formula & space group & case & theory & remark & result \\
\hline
beta-gallium sesquioxide & - & Nb replacing Ga (NbGa), q = +2 defect at the Ga(oct) position & HSE06 & - & distance from Nb to O (the 2 nearest O) 1.89 Å; stretching force constant between Nb and O (the 2 nearest O) 15.7 eV/Å²; distance from Nb to O (the 3rd nearest O) 1.95 Å; stretching force constant between Nb and O (the 3rd nearest O) 9.8 eV/Å²; distance from Nb to O (the 4th nearest O) 2.01 Å; stretching force constant between Nb and O (the 4th nearest O) 6.9 eV/Å² \\
aqueous conversion of [HfCl(OH)4(H2O)]⁻ (octahedral, singlet) to [HfCl(OH)4(H2O)2]⁻ (pentagonal bipyramidal, singlet) & - & stoichiometry completed with H₂O(l) & ωB97M-V/SMD//B3LYP-D4 with 12 explicit outer waters and a learned potential's vibrations & not checked against measurements; unsure by about 10 kJ/mol & standard Gibbs energy change at 25 °C 27.0 kJ/mol \\
elementary step WCl6* + SiCl3* → WCl5* + SiCl4* on Si-terminated tetragonal WSi2(112) & - & - & r2SCAN+rVV10//rev-vdW-DF2 & the same calculation in rev-vdW-DF2 missed its lab check; a lower path, on which other bonds change too, may exist; a much lower path may exist; DFT didn't follow the whole path; further bonds break past the saddle & activation barrier from the separately adsorbed reactants 2.80 eV \\
clean m-ZrO2(-111) & - & C atom (bonded to 2 O and C, and to O of the surface) of intact adsorbed acetic acid, areal coverage of 0.75 per square nanometer & PBEsol ΔSCF on r2SCAN+rVV10 geometries & its lab check passed, but had no case like this; at best metastable, as a reacted form is lower & core-level C 1s binding energy (from the vacuum level of the adsorbate-free surface, calibrated to one measured line) 294.39 eV \\
low-density a-InGaZnO4 (ρ = 4.75 g/cm³) & - & O atom (neighbours Zn at 1.83 Å (which has 3 O), In at 2.16 Å (5 O), In at 2.21 Å (5 O); 3.89 Å from the defect) at an O vacancy (charge +1; the missing O was bonded to 3 In and 1 Ga; nearest metals In at 2.3 Å, Ga at 2.3 Å, In at 2.4 Å, In at 2.5 Å and In at 3.6 Å) & HSE06 on r2SCAN geometries & a learned potential made the glass; this form is never the stable one in HSE06 & net s spin on the atom (in its PAW sphere) 0.004 electrons; net p spin on the atom (in its PAW sphere) 0.070 electrons \\
La2C2Cl & C2/c & r2SCAN structure, axes b < c < a & r2SCAN + spin-orbit coupling & - & mean Fermi velocity 6.34 ×10⁵ m/s \\
theta-aluminum(III) oxide & - & vacancy-vacancy pair (VAl–VO), charge +2, spin 3/2, on the Al site with 4 O at a mean 1.77 Å and the O site with 3 Al at a mean 1.83 Å, about Cs symmetry, nucleus: O with 3 Al at 1.75 to 1.85 Å, 2.65 Å from the atom with the most spin, mean of 2 alike & HSE06 & the ground state is unsure & net p spin on the atom (in its PAW sphere) 0.025 electrons \\
polar Pca2₁ phase of ZrO2 with 3.12 cat.% Ca and compensating vacancies on 1.56% of O sites & - & zero stress, one Zr31CaO63 SQS supercell, coherent switching path through the t-phase & r2SCAN+rVV10 & - & mean travel of the anions relative to the cations 0.529 Å; effective charge of an anion over its travel -1.97 e \\
isolated neutral Ti–Zn diatomic system & - & lowest-lying state found, classical elastic scattering, repulsive part of the interaction, Ti initially at rest, vs. Zn lab kinetic energy & scalar-relativistic r2SCAN & not checked against measurements & nuclear stopping cross section (at 237 eV) 396 eV Å²; nuclear stopping cross section (at 710 eV) 703 eV Å²; nuclear stopping cross section (at 2366 eV) 1220 eV Å²; nuclear stopping cross section (at 7098 eV) 1880 eV Å² \\
Ir & Fm-3m & (335) surface, unreconstructed, vicinal to (111) & PBEsol & not checked against measurements & surface energy 3.06 J/m² \\
Cu2O(100) with 5.6 bridging OH/nm² (model of native copper oxide) & - & reaction OH* + AcOH → OAc* + H2O (AcOH = acetic acid), lateral cell area: 1.43 nm² & r2SCAN+rVV10 & - & Bader charge of the reacting H atom at the transition state 0.65 e \\
rhombohedral nickel subselenide & - & cell and coordinates from the r²SCAN meta-GGA & LAK & - & product ρλ of resistivity and mean free path (constant mean free path, along a) 17.1 ×10⁻¹⁶ Ω m²; product ρλ of resistivity and mean free path (constant mean free path, along c) 18.1 ×10⁻¹⁶ Ω m²; product ρλ of resistivity and mean free path (constant mean free path, from the conductivity's mean over directions) 17.5 ×10⁻¹⁶ Ω m² \\
SiH4 adsorbed on bare rutile-phase GeO2(110) & - & coverage 0.93 per nm², reacted: split into SiH3 (on O) and H (on Ge), 1 Si-H bond opened & r2SCAN+rVV10 & not checked against measurements; depends on the slab's thickness; other products may be lower & reactive adsorption energy from the gas (negative if exothermic) -1.92 eV \\
2H-aluminium nitride & - & interstitial B atom (B_i), q = +3, defect density 1×10²⁰ cm⁻³, without phonon-carrier scattering, orientational average & r2SCAN + T-matrix and Boltzmann transport & this method missed its lab check on dopants that give free carriers; the defect's scattering is probably a little low & lattice thermal conductivity at 300 K (free paths limited by boundaries to 20 nm) 23.8 W/(m K); lattice thermal conductivity at 300 K (free paths limited by boundaries to 100 nm) 43.9 W/(m K); lattice thermal conductivity at 300 K (free paths limited by boundaries to 1000 nm) 75.5 W/(m K) \\
zinc-blende Ge0.5Si0.5 & - & Nb replacing Si (NbSi) & r2SCAN with HSE06 band edges & less sure for a partly filled d or f shell & transition level above valence band (0/-1) 0.50 eV; transition level below conduction band (0/-1) 0.59 eV \\
the I2 stacking fault on (0001) in a random wurtzite Ga0.75Al0.25N alloy & - & without segregation & PBEsol on r2SCAN geometries & the same calculation in r2SCAN missed its lab check & fault energy 60.0 mJ/m² \\
polar o-ZrO2 co-doped on the cation sublattice with Ga (6.25%) and Ta (6.25%) & - & σ = 0, single SQS configuration, Zr28Ga2Ta2O64 & LDA & not checked against measurements & lattice constant a 5.210 Å; lattice constant b 4.988 Å; lattice constant c 5.013 Å \\
molybdenite (moly disulfide) & P63/mmc, no. 194 & Ce replacing Mo (CeMo) & HSE06 & not converged with the cell's size; less sure for a partly filled d or f shell; a lower state may be missing; not checked against measurements & transition level above valence band (0/-1) 0.20 eV; transition level below conduction band (0/-1) 1.25 eV \\
a 6-atom Ti cluster on Cu(111) & - & unreacted with the surface & r2SCAN+rVV10 & this method missed its lab check; a larger cell may hold a lower, longer shape; its magnetic state differs between methods & energy of the heaped or upright form less the flat-lying form 0.13 eV \\
gaseous Si2F6 & - & name: hexafluorodisilane & binary-encounter-Bethe (BEB) theory on Hartree-Fock orbitals with an ωB97M-V threshold & not checked against measurements & electron-impact ionization rate coefficient (Maxwellian electrons, kT = 2 eV) 1.8e-17 m³/s; electron-impact ionization rate coefficient (Maxwellian electrons, kT = 3 eV) 2.7e-16 m³/s; electron-impact ionization rate coefficient (Maxwellian electrons, kT = 5 eV) 3.4e-15 m³/s; electron-impact ionization rate coefficient (Maxwellian electrons, kT = 10 eV) 3.2e-14 m³/s \\
isolated neutral Cd–Os diatomic system & - & state: lowest found, energy reference: free atoms & scalar-relativistic r2SCAN & not checked against measurements; lacks spin-orbit coupling, which matters here & interaction energy (1.8 Å apart) 8.932 eV; interaction energy (2 Å apart) 3.155 eV; interaction energy (2.2 Å apart) 0.519 eV; interaction energy (2.4 Å apart) -0.468 eV; interaction energy (2.6 Å apart) -0.692 eV \\
hexagonal Mg2Ga & P-62c, no. 190 & cell and coordinates from the r²SCAN meta-GGA & r²SCAN & - & mean Fermi velocity 7.19 ×10⁵ m/s \\
gaseous InMe2(O2CH) & - & name: (formato)dimethylindium & ωB97X-D3(BJ) & - & In-C distance (center to ligand) 2.122 Å; In-O distance (center to ligand) 2.256 Å; C-In-C angle 142 degrees; C-In-O angle 106 degrees; O-In-O angle 59 degrees \\
an O vacancy with added N near the interface of amorphous SiO2 on amorphous InGaZnO4 & - & 0.7 Å into the amorphous InGaZnO4 from interface 2 & r²SCAN & one site in one model; the glass itself may hold the carrier; the same calculation in HSE06 missed its lab check & transition level above valence band of amorphous InGaZnO4 (+2/+1) 0.57 eV; transition level above valence band of amorphous InGaZnO4 (+1/-1) 0.99 eV \\
bare W(110) & - & AlCl3 adsorbed on a full inhibitor layer of butanethiol (bound by BuSH → C4H9* + S* + ½ H2; 2.7 per nm²), 1.48 nm² cell & optB88-vdW//r2SCAN+rVV10 & not checked against measurements; the inhibitors move aside, over an unknown barrier & molecular adsorption energy (negative if bound) -1.81 eV \\
amorphous gallium zinc oxide with an atomic Ga:Zn ratio of 1:5 & - & Zn atom (bonded to 4 O and 1 H; to 4 O without the defect; 1.96 Å from the defect) at interstitial H (charge -1; as H on metal; nearest metals Ga at 1.6 Å, Zn at 2.0 Å, Zn at 2.8 Å, Zn at 2.9 Å and Zn at 3.1 Å) & r²SCAN & not checked against measurements; a learned potential made the glass; usually not the lowest form at this charge; includes a lasting rearrangement of the glass; without the cell's charged background, about 0.2 eV higher per unit of positive charge; with the core hole its sign may differ & initial-state Zn 1s binding-energy shift (relative to its element's mean in the defect-free film) 0.01 eV; initial-state Zn 1s binding-energy shift (relative to the same atom without the defect) 0.43 eV \\
pyridine adsorbed on Si(100)-(2×1), with one F on each dimer atom & - & molecular adsorption, coverage 0.85 nm⁻² & RPBE-D3//r2SCAN+rVV10 & not checked against measurements; at best metastable, as a reacted form is lower in r2SCAN+rVV10 & adsorption energy (negative if bound) -0.36 eV \\
SrOs2P2 & I4/mmm & r2SCAN structure & PBEsol & - & product ρλ of resistivity and mean free path (constant mean free path, along a) 18.8 ×10⁻¹⁶ Ω m²; product ρλ of resistivity and mean free path (constant mean free path, along c) 23.8 ×10⁻¹⁶ Ω m²; product ρλ of resistivity and mean free path (constant mean free path, from the conductivity's mean over directions) 20.2 ×10⁻¹⁶ Ω m² \\
clean m-HfO2(-111) & - & F atom (bonded to 2 Hf of the surface) of the adsorbed product of the step MoF6 → MoF5* + F*, areal coverage of 0.76 per square nanometer & HSE06 ΔSCF on r2SCAN+rVV10 geometries & not checked against measurements; the product may have lower forms & core-level F 1s binding-energy shift (relative to F bonded to Mo in gaseous MoF6) -2.98 eV \\
initially bare NiAl(110), after adsorbing 8.7 S per nm² & - & 0.92 nm² cell & r2SCAN+rVV10 & a rebuilt layer, which a real surface needn't reach & mean Bader charge (added S bonded to 2 Al and 2 Ni) -1.17 e; mean S-Ni bond length (added S bonded to 2 Al and 2 Ni) 2.310 Å; mean S-Al bond length (added S bonded to 2 Al and 2 Ni) 2.370 Å \\
antipolar orthorhombic (Pbca) HfO2 with Sn on 6.25% of the cation sites and uncompensated vacancies on 3.12% of the O sites & - & stress-free, one quasi-random Hf30Sn2O62 cell & r2SCAN+rVV10 & not checked against measurements & shortest edge of the pseudocubic cell 4.972 Å; middle edge of the pseudocubic cell 5.071 Å; longest edge of the pseudocubic cell 5.224 Å \\
breakdown of CHNH2 already adsorbed on molybdenum (321) into NH2* and CH* & - & - & r2SCAN+rVV10//rev-vdW-DF2 & not checked against measurements & reaction energy (each species adsorbed separately) -1.84 eV \\